formula & system & method & remark & result \\
\hline
O-vacancy defect in an a-Ga-Zn-O film composition of Ga:Zn = 5:1 (atomic) & simulation cell of 174 atoms, sample ID 4 & HSE06 (relaxed in HSE06) & a learned potential made the glass; not checked against measurements; corrected for the glass's own relaxation & minimax barrier for long-range diffusion starting at the lowest-energy site, charge state +2 1.61 eV \\
β-Si3N4(0001) terminated with 6.0 NH2 and 6.0 NH groups per nm² & reaction N-SiH2(NEt2)* + NH3 + NH3 → N-SiH2(NH2)* + HNEt2 + NH3 (co-reactant's ligand exchange; following N-H* + SiH2(NEt2)2 → N-SiH2(NEt2)* + HNEt2; the grafted Si is bonded to one NH of the surface), simulation box cross-sectional area: 1.50 nm2 & r2SCAN+rVV10 & - & pre-reaction HOMO level of the slab relative to E_vac -4.36 eV; lowest unoccupied energy level of the starting slab with respect to vacuum -0.57 eV; position of the slab's highest filled level on the vacuum scale following the reaction and release of any volatile product -4.47 eV; energy of the slab's lowest unoccupied state relative to the vacuum level after reaction and removal of any gas-phase product -0.60 eV \\